DFT results

MoNiP2 (P63/mmc, no. 194), neutral Ni_{i}, 32-atom cell, μi = μi(pure element) / r2SCAN meta-GGA (remark: doubtful: it includes the strain energy of another functional's geometry) / defect formation energy: 1.3 eV
Cu7InO4 (C2/m, no. 12), neutral v_{O} (3-fold site), 24-atom cell, μi = μi(pure element) / r2SCAN meta-GGA / defect formation energy: 2.5 eV
Mo2WSi6 (C222, no. 21), neutral v_{Mo}, 36-atom cell, μi = μi(pure element) / GGA-PBE (remark: doubtful: it includes the strain energy of another functional's geometry) / defect formation energy: 2.6 eV
Zn2MgO3 (P3m1, no. 156), neutral v_{Mg} (site 2 of 2), 36-atom cell, μi = μi(pure element) / GGA-PBEsol / defect formation energy: 8.5 eV
3R-molybdenum ditelluride, neutral v_{Te} (site 1 of 2), molybdenum-rich, 36 atoms/cell / r2SCAN+rVV10 / defect formation energy: 2.4 eV
PtPdSe2S2 (P-1), neutral Se-on-S antisite (next to 2 Pd and 1 S), 24-atom cell, from the pure elements / MACE-MPA-0 (machine-learned potential) (remark: doubtful: it includes the strain energy of another functional's geometry) / defect formation energy: 0.1 eV
ZnCdMg2O4 (P3m1, no. 156), neutral v_{O} (next to 3 Cd and 1 Mg), 32-atom cell, μi = μi(pure element) / GGA-PBE / defect formation energy: 2.1 eV
NbTa2HfC4 (I4/mmm, no. 139), neutral Nb_{Ta}, 32-atom cell, μi = μi(pure element) / MACE-MPA-0 (machine-learned potential) / defect formation energy: 0.2 eV
ordered Mo0.5W0.5Se2 (P-6m2, no. 187), neutral v_{Se} (next to 3 Mo), 24-atom cell, μi = μi(pure element) / PET-OMat-S+D3(BJ) (machine-learned potential) / defect formation energy: 3.3 eV
InGaZnO4 (R3m), neutral Ga-on-In antisite, 28-atom cell, from the pure elements / PET-OMat-S (machine-learned potential) / defect formation energy: -0.1 eV
bcc tungsten, neutral v_{W}, 32-atom cell, μi = μi(pure element) / GGA-PBEsol (remark: doubtful) / defect formation energy: 3.5 eV [measured: W (Im-3m): vacancy formation energy = 3.67 eV (quenched-in resistivity)]
chalcopyrite lithium indium telluride, neutral H_{i}, 32-atom cell, μi = μi(pure element) / GGA-PBEsol / defect formation energy: 1.7 eV
SiGe7 (Cmm2), neutral Si interstitial, under -1% of biaxial strain in the (110) plane, 32-atom cell, Si-rich / GGA-PBEsol / defect formation energy: 3.6 eV
WTaS3Se (P3m1, no. 156), neutral S_{Se}, 24-atom cell, μi = μi(pure element) / DFT-LDA (remark: doubtful: it includes the strain energy of another functional's geometry) / defect formation energy: -0.6 eV
AlInNSb (P3m1, no. 156), neutral v_{Sb}, 36-atom cell, μi = μi(pure element) / DFT-LDA (remark: doubtful: it includes the strain energy of another functional's geometry) / defect formation energy: 1.4 eV
PbBi2ZrO6 (R3), neutral Bi vacancy (site 2 of 2), 30-atom cell, from the pure elements / WC (remark: doubtful: it includes the strain energy of another functional's geometry) / defect formation energy: 3.3 eV
D022-Ga3Ti, neutral H_{i}, titanium-rich, 36 atoms/cell / GGA-PBEsol / defect formation energy: 0.4 eV
ordered Mg0.5Zn0.5O (P-3m1, no. 164), neutral Mg_{Zn} (site 1 of 2), 48-atom cell, μi = μi(pure element) / MACE-MPA-0+D3(BJ) (machine-learned potential) / defect formation energy: -3.0 eV
aluminum hydride (Fd-3m, no. 227), neutral v_{Al}, aluminum-rich, 64 atoms/cell / GGA-PBEsol (remark: doubtful: it includes the strain energy of another functional's geometry) / defect formation energy: 7.0 eV
GaAlO3 (R3c), neutral O vacancy, 40-atom cell, from the pure elements / GGA-PBEsol / defect formation energy: 5.5 eV
tetragonal hafnium oxide, neutral v_{O}, oxygen-rich, 24 atoms/cell / MACE-MPA-0 (machine-learned potential) / defect formation energy: 5.8 eV
ordered WSe0.5Te1.5 (Pm, no. 6), neutral v_{W} (site 3 of 4), 24-atom cell, μi = μi(pure element) / PBE+D3(BJ) / defect formation energy: 1.9 eV
Ge2Si (Cm), neutral Si-on-Ge antisite (next to 4 Ge), 30-atom cell, Ge-rich / r2SCAN meta-GGA (remark: doubtful: it includes the strain energy of another functional's geometry) / defect formation energy: 0.0 eV
ordered Zr0.5Ti0.5O2 (Pmc21, no. 26), neutral v_{O} (next to 2 Zr), 24-atom cell, μi = μi(pure element) / DFT-LDA (remark: doubtful: it includes the strain energy of another functional's geometry) / defect formation energy: 6.7 eV
zincblende Si0.5Ge0.5, neutral v_{Si}, germanium-rich, 32 atoms/cell / MACE-MPA-0 (machine-learned potential) / defect formation energy: 2.1 eV
Lu2Y2La2O9 (P3m1, no. 156), neutral Lu_{Y} (site 1 of 2), 45-atom cell, μi = μi(pure element) / SevenNet-l3i5 (machine-learned potential) / defect formation energy: -0.2 eV
BaPtSi3 (I4mm), neutral Si vacancy (5-fold site), 25-atom cell, from the pure elements / GGA-PBE (remark: doubtful: it includes the strain energy of another functional's geometry) / defect formation energy: 1.1 eV
Ga4In2Sb3As3 (P3m1, no. 156), neutral As_{Sb} (site 2 of 3), 36-atom cell, μi = μi(pure element) / PET-MAD-S 1.6 (machine-learned potential) / defect formation energy: -0.3 eV
wurtzite ZnS (P63mc), neutral S vacancy, under -0.5% of biaxial strain in the (0001) plane, 36-atom cell, Zn-rich / GGA-PBE / defect formation energy: 1.9 eV
YLiS2 (R-3m, no. 166), neutral v_{S}, 28-atom cell, μi = μi(pure element) / PET-MAD-S 1.6 (machine-learned potential) / defect formation energy: 4.8 eV
CV2 (P-3m1, no. 164), neutral Va_{V}, in-plane strain: +2.25% biaxial, plane: (0001), cell size: 27 atoms, μ_C at the C-rich limit / GGA-PBE (remark: doubtful: it includes the strain energy of another functional's geometry) / defect formation energy: 3.7 eV
bismuth oxysulfide (Fmmm, no. 69), neutral v_{O}, 25-atom cell, μi = μi(pure element) / optB88-vdW (remark: doubtful: it includes the strain energy of another functional's geometry) / defect formation energy: 3.7 eV